Calculated properties

| Crystal | Theory | Perpendicular height of iridium measured from the outermost atoms of the clean surface [Å] | Ir displacement from the ideal lattice site [Å] | Ir–W NN distance [Å] | Bader charge on Ir [e] | Greatest distance moved by a host atom [Å] |
|---|---|---|---|---|---|---|
| W(100) with one W atom 4.6 Å below the surface replaced by Ir | rev-vdW-DF2 | -4.67 | 0.03 | 2.75 | -1.15 | 0.05 |